DFT results

P_S (site 1 of 4) in Hf3Zr2S8Te2 (No. 164) (substituted fraction x = 1/32) was studied in r²SCAN (remark: doubtful: it includes the strain energy of another functional's geometry), where its ΔE_sub equals 1.87 eV.
Within PBEsol, Ba2SrMg3O6 (No. 5) is found to have a speed of sound (shear waves, polycrystal) of 2.959 km/s and a θD^el of 389.2 K.
Within PBEsol, Ga substituting for Cu in Pt2CuAl (P4/mmm) (1 in 8) is found to have a ΔE_sub of -0.52 eV.
Within HSE06, a (001)-oriented MgMnF4 surface (No. 15) (t_film = 7.3 Å) is found to have an avg. NN distance rNN of 1.992 Å, a separation of the film's two opposite outermost atomic planes of 7.031 Å and a smallest interatomic separation of 1.934 Å.
a (010)-oriented K2PbSSe surface (No. 11) (t_film = 6.5 Å) was studied in PBEsol, where its ionization energy equals 3.87 eV.
Within HSE06, C_B (3-fold site) in YNiB4 (No. 139) (substituted fraction x = 1/16) is found to have a N(E) within ~0.4 eV of EF of 0.228 states/eV per atom.
Within vdW-DF3-opt2, Cd substituting for Ga in GaAl3As2Sb2 (P3m1) (1 in 4) (remark: doubtful: it includes the strain energy of another functional's geometry) is found to have a ΔE_sub of 0.52 eV.
Within HSE06, a (001)-oriented Ba5P4 surface (No. 64) (t_film = 4.2 Å) is found to have an E_surf of 0.48 J/m2.
Within PBEsol, a (110)-cut slab of ZnAl3 (around 8 Å thick, {100} surface in the parent cubic setting) is found to have an a of 4.000 Å, a cell parameter along the b axis of 7.851 Å, an avg. NN distance rNN of 2.769 Å and a z_max − z_min of the atomic positions of 6.119 Å.
Within r2SCAN+rVV10, Ba2MgAl2As4 (No. 12) is found to have an enthalpy of formation of -1.01 eV/atom.
a (010)-oriented VHf3NbC5 surface (No. 44) (t_film = 9.0 Å) was studied in r2SCAN+SOC, where its N(E) within ~0.2 eV of EF equals 0.206 states/eV per atom.
Pb_Ca in calcium orthostannate (No. 55) (substituted fraction x = 1/8) was studied in HSE06, where its ΔE_sub equals 4.94 eV.
Within PET-OMAD-S (machine-learned potential), a (110)-oriented TiRh4Al5 surface (No. 123) (t_film = 4.2 Å) is found to have an E_surf of 1.94 J/m2.
Within r²SCAN, neutral Se_Te (site 5 of 6) in MgZn7Se2Te6 (No. 1) (32-site supercell, all Δμ = 0 relative to the elemental phases) is found to have a defect formation energy of -0.72 eV.
Li4Al3GaSe8 (No. 119) was studied in HSE06, where its volumetric mass density equals 3.666 g/cm3, its avg. NN distance rNN equals 2.437 Å, its a equals 7.790 Å, its length of lattice vector c equals 12.09 Å, its mean interatomic distance between gallium and its 4 nearest neighbouring atoms equals 2.431 Å and its mean interatomic distance between aluminum and its 4 nearest neighbouring atoms equals 2.408 Å.
Within HISS, the (11-20) surface of YbPt2B (P6222) (6.2 Å film) is found to have a workfunction of 3.93 eV.
BaSrNi2O6 (No. 187) was studied in r2SCAN+rVV10, where its enthalpy of formation equals -2.00 eV/atom.
Within HSE06, neutral Sb_In (site 3 of 6) in In6P2As3Sb (No. 156) (36-site supercell, all Δμ = 0 relative to the elemental phases) (remark: doubtful: it includes the strain energy of another functional's geometry) is found to have a defect formation energy of 0.23 eV.
Cu2GaAl3 (No. 115) was studied in r2SCAN+rVV10+SOC, where its N(E) within ~0.4 eV of EF equals 0.266 states/eV per atom.
Within PET-OMat-S+D3(BJ) (machine-learned potential), Cr_Sb (site 3 of 3) in SbTe (No. 164) (substituted fraction x = 1/18) is found to have a ΔE_sub of 0.93 eV.
Within HISS, a (110)-oriented MgY2Ag surface (No. 123) (t_film = 5.2 Å) is found to have a calculated bandgap energy of 0.00 eV.
MgY2CoO6 (No. 148) was studied in SevenNet-0 (machine-learned potential), where its volume per atom equals 11.1 Å³/atom.
Within HSE12, a (11-20)-oriented Li6NCl3 surface (No. 164) (t_film = 7.2 Å) is found to have a calculated bandgap energy of 2.94 eV.
Within PET-MAD-S 1.6+D3(BJ) (machine-learned potential), a 2D sheet of Hf2ZrSnS8 (No. 12) (1L nanosheet) is found to have an enthalpy of formation of -1.48 eV/atom.